A sheet of AlN was studied in PET-OMAD-S (machine-learned potential), where its lowest ω_opt(Γ) (< 0 if imaginary) equals 370.5 cm⁻¹. Hf8N5 [P-4m2] was studied in PET-OMat-S (machine-learned potential), where its lowest ω_opt(Γ) (< 0 if imaginary) equals 88.99 cm⁻¹. Within Tersoff (force field), hexagonal SiGe [P-6m2] is found to have a lowest ω_opt(Γ) (< 0 if imaginary) of 84.60 cm⁻¹. rhombohedral Pb3ZnSSe3 [R3m] was studied in PET-OMat-S (machine-learned potential), where its lowest ω_opt(Γ) (< 0 if imaginary) equals 10.61 cm⁻¹. monoclinic CdZn3S3Se [Cm] (+1.6% biaxial strain in the (001) plane, other dimensions held) was studied in PBE, where its lowest ω_opt(Γ) (< 0 if imaginary) equals 54.59 cm⁻¹, its direction-averaged optical dielectric constant equals 6.315 and its directionally averaged long-wavelength refractive index equals 2.513. trigonal Al2Cu [P-3m1] (+1% biaxial strain in the (0001) plane) was studied in LDA, where its lowest ω_opt(Γ) (< 0 if imaginary) equals 164.0 cm⁻¹. hexagonal Ge3Si [P-6m2] (+2% uniaxial strain along [0001]) was studied in Tersoff (force field), where its lowest ω_opt(Γ) (< 0 if imaginary) equals 77.58 cm⁻¹. Within MACE-MPA-0 (machine-learned potential), rhombohedral V3AlO6 [R3] is found to have a lowest ω_opt(Γ) (< 0 if imaginary) of -55.60 cm⁻¹. tetragonal Hf2Au [I4/mmm] was studied in r2SCAN, where its lowest ω_opt(Γ) (< 0 if imaginary) equals 80.40 cm⁻¹. Co2ReGa [Fm-3m] was studied in MACE-MPA-0 (machine-learned potential), where its lowest ω_opt(Γ) (< 0 if imaginary) equals 109.0 cm⁻¹. Within Stillinger-Weber (force field), monoclinic Cd5HgSTe5 [Cm] is found to have a lowest ω_opt(Γ) (< 0 if imaginary) of 45.07 cm⁻¹. GeGa2Te4 [I-4m2] was studied in LDA, where its lowest ω_opt(Γ) (< 0 if imaginary) equals -43.79 cm⁻¹. AgNO2 [Imm2] (+2.4% uniaxial strain along [100], other dimensions held) was studied in PET-MAD-S 1.6+D3(BJ) (machine-learned potential), where its lowest ω_opt(Γ) (< 0 if imaginary) equals 57.13 cm⁻¹. trigonal CoCuGa3 [P3m1] was studied in PET-OMat-S (machine-learned potential), where its lowest ω_opt(Γ) (< 0 if imaginary) equals 117.1 cm⁻¹. Within MACE-MPA-0 (machine-learned potential), orthorhombic Mn5NiSnGe [Amm2] is found to have a lowest ω_opt(Γ) (< 0 if imaginary) of 67.97 cm⁻¹. Within PET-OMAD-S+D3(BJ) (machine-learned potential), tetragonal YGaAl2N4 [P-42m] (on the lattice of ScGaAl2N4) is found to have a lowest ω_opt(Γ) (< 0 if imaginary) of 139.8 cm⁻¹. Within PBE, PdMnSb [F-43m] (on the lattice of NiMnSb) is found to have a lowest ω_opt(Γ) (< 0 if imaginary) of 205.0 cm⁻¹. Within MACE-MPA-0 (machine-learned potential), Cu3HgC [Pm-3m] (+1.2% biaxial strain in the (001) plane) is found to have a lowest ω_opt(Γ) (< 0 if imaginary) of 78.74 cm⁻¹. cubic K2CuPCl6 [Fm-3m] was studied in rev-vdW-DF2, where its lowest ω_opt(Γ) (< 0 if imaginary) equals -41.37 cm⁻¹. Within SevenNet-l3i5 (machine-learned potential), Ba2SrSn3O9 [P-3m1] is found to have a lowest ω_opt(Γ) (< 0 if imaginary) of -90.60 cm⁻¹. rhombohedral CaSc2ZrO6 [R32] was studied in MACE-MPA-0 (machine-learned potential), where its lowest ω_opt(Γ) (< 0 if imaginary) equals -254.6 cm⁻¹. Within rigid-ion Morse (force field), orthorhombic TiSiO4 (titanium orthosilicate) [Cmmm] (+1% biaxial strain in the (001) plane, other dimensions held) is found to have a lowest ω_opt(Γ) (< 0 if imaginary) of -39.52 cm⁻¹. tetragonal HfTiO4 (hafnium titanate) [P-4m2] was studied in r2SCAN, where its lowest ω_opt(Γ) (< 0 if imaginary) equals -138.8 cm⁻¹. hexagonal HgZn [P-6m2] was studied in PET-OMAD-S (machine-learned potential), where its lowest ω_opt(Γ) (< 0 if imaginary) equals 77.13 cm⁻¹.